Calculated properties

Within ωB97M-V/SMD//B3LYP-D4 with no outer waters, the aqueous [In(H₃SiO₄)₂(H₂O)₄]⁺ ion (octahedral, singlet, ligand bound by 2 O, protonated at O ×6; ligand, in any protonation state: silicate) is found to have a lowest Wiberg bond order from In to the ligand's O of 0.48, a highest Wiberg bond order from In to the ligand's O of 0.49, a smallest Wiberg bond order among the In–OH2 bonds of 0.26 and a maximum In–OH₂ Wiberg bond index of 0.29. the aqueous [In(SO₃)(H₂O)₅]⁺ ion (pentagonal bipyramidal, singlet, ligand bound by 2 O; ligand, in any protonation state: sulfite) was studied in ωB97M-V/SMD//B3LYP-D4 with no outer waters, where its lowest Wiberg bond order from In to the ligand's O equals 0.37, its highest Wiberg bond order from In to the ligand's O equals 0.38, its smallest Wiberg bond order among the In–OH2 bonds equals 0.26 and its maximum In–OH₂ Wiberg bond index equals 0.30.